## ordered SnS0.5Se1.5 (space group P2/m), atomically thin sheet, 1 layer
r2SCAN+D3(BJ) results
cleavage energy: 0.3 J/m2

## AsP3 (space group Pm), sheet, 1 layer
rVV10 results
cleavage energy: 0.3 J/m2

## MnGeTe3 (space group R-3), atomically thin sheet, 1 layer
rVV10 results
cleavage energy: 0.4 J/m2

## AgS2 (space group Fmmm), atomically thin sheet, 1 layer
rVV10 results
cleavage energy: 0.4 J/m2